compound  system  method  remark  result
amorphous mixed oxide of indium, gallium and zinc in the atomic proportions 2:2:1  O atom (bonded to 2 In and 1 Ga; 3.94 Å from the defect) at interstitial H (charge +1; as a hydroxyl; nearest metals Zn at 2.3 Å, In at 2.5 Å, Zn at 2.6 Å, In at 2.6 Å and In at 2.8 Å)  r2SCAN  not checked against measurements; a learned potential made the glass; without the cell's charged background, about 0.2 eV higher per unit of positive charge; with the core hole its sign may differ  initial-state O 1s core-level binding energy shift relative to the O average in the defect-free film -0.20 eV; change in the atom's initial-state O 1s binding energy on introducing the defect 0.05 eV
splitting of adsorbed MoCl2 into adsorbed MoCl and one chlorine adatom on the silicon-terminated (10-11) plane of hexagonal MoSi2  -  harmonic transition-state theory on optB88-vdW//rev-vdW-DF2  the same calculation in rev-vdW-DF2 missed its lab check on barriers; the barrier may be too low, as DFT didn't follow the whole path; the barrier may be far too high, as the path may not begin at the reactant's lowest pose; the path may not begin at the reactant's pose  log10 kb (s⁻¹ per site, unit coverages) at 300 °C 6.0